First-principles data

According to B3LYP-D4/C-PCM, the intermediate in the aqueous cleavage of the Si-O bond of Si(OH)2F-OSiH3 (a cluster model of SiO2) by acid hydrolysis with H3O⁺ (no further explicit waters, etchant at 1 mol/L, associative path; at this point: adduct) has an internuclear distance of the scissile Si–O bond to the leaving group of 1.872 angstrom.

At the LDA on rescaled PBEsol geometries level, the [010]-oriented step edge on the (100) face of Cu (Fm-3m, cubic) (unreconstructed, monatomic step, from vicinal (401), terrace width 7.1 Å) (remark: the same calculation in r2SCAN+rVV10 missed its lab check) shows a ledge formation energy per edge repeat unit of 333 meV and an E_step per unit length of 94.5 meV/Å.

At the G₀W₀@r2SCAN + r2SCAN relaxation energies level, the Cl_{As} defect in AlAs (remark: not converged with the cell's size; not checked against measurements) shows an ε(+2/0) − E_v of 1.61 eV.

According to TASK, V_O+NH near the interface of amorphous Al2O3 on amorphous InGaZn4O7 (0.2 Å deep in a-Al2O3, measured from interface 1) (remark: one site in one model; a metastable level in HSE06; the glass itself may hold the carrier; the passivant doesn't stay bonded at the defect; the same calculation in HSE06 missed its lab check) has a defect level (+1/0) above E_V of a-InGaZn4O7 of 0.27 eV and a defect level (-1/-2) above E_V of a-InGaZn4O7 of 1.29 eV.

At the r2SCAN-D4//ωB97X-D3(BJ) level, the gas-phase dissociative ionization e⁻ + AlMe3(OMe2) → AlMe3⁺ + Me2O + 2 e⁻ (remark: not checked against measurements) shows a thermodynamic threshold (T = 0 K) of 9.50 eV.

At the r2SCAN-D4//ωB97X-D3(BJ) level, I atom loss from gaseous CBr2I2 to form CBr2I (remark: not checked against measurements) shows a BDE at 0 K of 1.40 eV.

At the transition-state theory on rev-vdW-DF2//r2SCAN+rVV10 (no better than guessing on published processes) level, the initial uptake of bis(ethylcyclopentadienyl)ruthenium after the inhibitor butanoic acid (100 Pa; a layer with a one-molecule gap in each cell wherever it stays) on pristine Ru(0001) compared with an amorphous Si3N4 surface carrying 4.3 NH2 and 4.3 NH groups per nm² (p_precursor = 10 Pa) (remark: this method missed its lab check on sticking probabilities; first steps on ideal surfaces, not a film's selectivity; one patch of a glass that a learned potential made; the slab has a lower form; this approach missed its lab check on selectivity; uptake on Ru(0001) is rough; uptake on Si3N4 may be too high) shows a lg of the substrate-to-substrate uptake rate ratio, Ru(0001) divided by Si3N4, T = 150 °C of 18.1.

At the DFT-r2SCAN level, an In atom (bonded to 6 O at 2.10 to 2.61 Å) in amorphous In-Ga-Zn-O (In:Ga:Zn = 2:1:3) (melt-quench model no. 1, without defects) (remark: such values missed their lab check, which had only other elements; a learned potential made the glass; the sign means little, as η is near 1) shows a ¹¹⁵In NMR quadrupolar coupling parameter C_Q of -147 MHz and a η_Q of 0.90.

At the harmonic transition-state theory on r2SCAN+rVV10//rev-vdW-DF2 level, ScCl* dissociation to Sc* + Cl* at the Al/Sc-terminated Al3Sc(111) surface (remark: the same calculation in rev-vdW-DF2 missed its lab check on barriers; the saddle has no imaginary mode on a rigid slab) shows a log₁₀ of the forward rate constant k_f (s⁻¹) at 200 °C of 0.9, a log₁₀ of the forward rate constant k_f (s⁻¹) at 300 °C of 2.9, a log₁₀ of the forward rate constant k_f (s⁻¹) at 400 °C of 4.3 and a log10 of the reverse rate constant in s⁻¹ at 300 °C, per site at unit coverages of 12.3.

At the r2SCAN+rVV10 level, the reaction Si-O + H2O → Si-OH + H-O of one molecule with one Si-O bond in SiO2 glass with six Si atoms per OH group (represented by Si36O75H6) (one bond selected for low E_TS, r = 1.64 Å, CN(attacked Si) = 4 O, CN(leaving O) = 2 Si, θ(Si–O–Si) = 120°) (remark: the glass is a bond-switching model) shows a ZPE correction to the energy of the unreacted molecule next to the bond (relative to the free gas and bare glass) of 0.08 eV, a zero-point energy (ZPE) contribution to the transition state energy, referenced to the isolated molecule and the empty glass of 0.00 eV and a ZPE-corrected minus uncorrected reaction energy (both measured from the free gas and the empty glass) of 0.11 eV.

According to transition-state theory on rev-vdW-DF2//r2SCAN+rVV10, the reaction Sb (second layer) + Si (top layer) → Sb (top layer) + Si (second layer) (direct exchange between the top two layers; the two bonded atoms swap places directly, with no adatom or vacancy to help) on clean Si(001)-2×1 (2.36 nm² cell) (remark: not checked against measurements; a bare dimer is flat rather than buckled in some state; its electronic state is in doubt) has a log10(k/s⁻¹) at 400 °C of 8.0, a log10(k/s⁻¹) at 600 °C of 9.2, a log10(k/s⁻¹) at 800 °C of 10.0 and a log10(k/s⁻¹) at 1000 °C of 10.5.

At the ωB97M-V/C-PCM//B3LYP-D4 level, the wet-etch step in which aqueous F⁻ breaks the Ti-O bond of the TiO2 cluster model TiF3-OTi(OH)3 (3 additional explicit water molecules, 1 M etchant, pathway in which the metal first binds the incoming group) (remark: this method missed its lab check; includes the metal's uptake of water; the metal may hold too few waters; forms with a further bridge, which can be much lower, were left out) shows a ΔG_PC relative to isolated reactants (T = 25 °C) of -47.8 kJ mol⁻¹.